diamond cubic silicon, boron–nickel defect pair (B_Si–Ni_i), charge 0, spin 1/2, about Cs symmetry, nucleus: Si with 1 B at 2.17 Å, 3 Si at 2.38 to 2.42 Å and 1 Ni at 2.54 Å, 2.54 Å from the atom with the most spin
functional: DFT-HSE06
remark: the isotropic part lacks core polarization
smallest-magnitude principal value of the ²⁹Si hyperfine tensor: -20.0 MHz
median-magnitude eigenvalue of A(²⁹Si): -21.9 MHz
largest-magnitude principal value of the ²⁹Si hyperfine tensor: -29.7 MHz

beta-silicon nitride, rhodium at an interstitial site, charge -2, spin 1/2, about C3h symmetry, nucleus: Si with 4 N at 1.73 to 1.75 Å, 3.08 Å from the atom with the most spin, mean of 6 alike
functional: DFT-HSE06
remark: this charge is never the stable one; the isotropic part lacks core polarization
smallest-magnitude principal value of the ²⁹Si hyperfine tensor: 1.92 MHz
median-magnitude eigenvalue of A(²⁹Si): 2.70 MHz
largest-magnitude principal value of the ²⁹Si hyperfine tensor: 2.91 MHz